Computed values

HSE predicts that the (11$\bar{2}$0) facet of Hf$_4$InC$_2$Sb (P$\bar{6}$m2) (6.7 Å film) has a work function of 3.6 eV.

HSE predicts that the (010) facet of CuZn$_3$Ga (Cmcm) (17.2 Å film) has a work function of 4.0 eV.

DFT-LDA predicts that the (110) facet of Y$_2$ZnIn (Fm$\bar{3}$m) (7.7 Å film) has a work function of 3.9 eV.

HSEsol predicts that the (101) facet of Ca$_5$Ag$_4$Zn (P4/mmm) (10.7 Å film) has a work function of 3.2 eV.

GGA-PBEsol gives a (110) film of Sr$_4$Mg$_3$Zn$_2$ (about 8 Å thick (on the ordered crystal's own axes), with Ga for the outermost Zn) a work function of 2.8 eV.

r²SCAN gives the (10-10) surface of D019 WIr3 (P63/mmc) (4.8 Å film) a work function of 5.0 eV.

r2SCAN+SOC gives the (11$\bar{2}$0) facet of BaPdAs (P$\bar{6}$m2) (6.5 Å film) a work function of 3.0 eV.

HSE gives the (010) facet of Au$_3$InSbBi (P2$_1$/m) (8.2 Å film) a work function of 4.1 eV.

SG4 gives the (10-10) surface of CaY2Cu6 (P6/mmm) (6.3 Å film) a work function of 3.6 eV.

r2SCAN+D3(BJ) predicts that the (100) facet of Be$_4$B (P4/nmm) (5.0 Å film) has a work function of 4.8 eV.

WC gives the (100) facet of Ti$_4$TaN$_4$ (I4/m) (10.0 Å film) a work function of 2.7 eV.

r²SCAN gives the (110) facet of TiMnRh$_2$ (P4/mmm) (8.7 Å film) a work function of 4.6 eV.

HSEsol gives the (110) surface of HfTiMoCo (F-43m) (8.8 Å film) a work function of 4.3 eV.

HSE gives Li substituting for Pt in a sheet of PtTeSe4 (12.5% Li) a work function of 5.5 eV.

r²SCAN predicts that the (110) facet of Pt$_5$Cu (C2/m) (5.3 Å film) has a work function of 5.5 eV.

rev-vdW-DF2 predicts that a sheet of Ti$_2$Te$_2$P (R$\bar{3}$m) (2 layers) has a work function of 5.2 eV.

DFT-LDA gives the (100) facet of MgPt$_2$Al (I4/mmm) (10.2 Å film) a work function of 4.7 eV.

GGA-PBEsol gives the (110) facet of Ta$_3$Mo (Fm$\bar{3}$m) (4.6 Å film) a work function of 4.6 eV.

BEEF-vdW predicts that a (100) film of Co$_3$PtNi$_2$ (about 11 Å thick (on the ordered crystal's own axes), with Cu for the outermost Ni) has a work function of 4.6 eV.

DFT-LDA predicts that the (010) surface of Ir5Rh4 (Immm) (8.1 Å film) has a work function of 4.6 eV.

optB86b-vdW predicts that the (110) facet of AuAgSb (F$\bar{4}$3m) (18.2 Å film) has a work function of 4.8 eV.

r²SCAN predicts that the (010) facet of MgV$_2$Se$_4$ (C2/m) (5.1 Å film) has a work function of 4.9 eV.

GGA-PBEsol predicts that the (010) surface of PdAuBi4 (P21/c) (13.6 Å film) has a work function of 4.0 eV.

HISS gives the (100) facet of Nb$_2$Ni (I4/mcm) (12.3 Å film) a work function of 3.5 eV.